compound, symmetry, case, theory, calculated energy gap [eV]
YSc₄GaN₆, Cm, biaxially strained by -0.5% in the (100) plane, PBEsol, 0.3